First-principles data

HSE06 run on W on Si's site near the interface of SiO2 on Si(001) (model 3), 1.4 Å into the amorphous SiO2 from interface 2, at a site bonded to 4 O (remark: one site in one model) finished: M_tot (spin) for charge state -1 = 1 Bohr magnetons, length of the shortest bond formed by the W atom, with O, charge state -1 = 1.706 angstrom, IAO charge of the W atom, charge state -1 = 1.48 e, max. Hirshfeld spin per atom (W, q = -1) = 0.74 Bohr magnetons
r2SCAN run on Os2Al3 (I4/mmm), free-standing 0.88 nm thick (110) film, 4 atomic layers (remark: not checked against measurements) finished: E − E_bulk per atom at 0 K = 0.454 eV atom⁻¹, energy relative to bulk, normalised to the nominal surface area (T = 0 K) = 2.34 J/m²
r2SCAN+rVV10 run on diamond(111), with one H on each top C atom, after replacing 4.6 H per nm² by Cl, 0.88 nm² cell finished: no. of broken back bonds (whole cell) = 0
r2SCAN run on RhAl (rhodium aluminide) (Pm3̄m), Cd diffusion via vacancies, substitutional on the Rh site, paired with a Rh vacancy, chemical potentials limited by the elemental phases or spontaneous vacancy formation, competing compounds neglected (remark: this method missed its lab check; may not be converged with the cell's size; an upper bound; diffusion in real samples may be far faster) finished: diffusion activation energy at the equilibrium vacancy concentration under Rh-rich conditions = 5.11 eV, diffusion activation energy at the equilibrium vacancy concentration under Al-rich conditions = 3.33 eV